Calculated properties

We ran DFT-PBEsol on Cu1 Sb1 Sr1 in P6<sub>3</sub>/mmc, hexagonal and found that its electronic DOS in a window of about ±0.4 eV centered on the Fermi energy is 0.256 states/eV per atom and its highest Γ-point phonon frequency of the simulation cell is 192.9 cm-1.

We ran PBEsol+D3(BJ) on B2 Hg1 N8 Si8 in P-3m1, trigonal and found that its electronic DOS in a window of about ±0.4 eV centered on the Fermi energy is 0.464 states/eV per atom.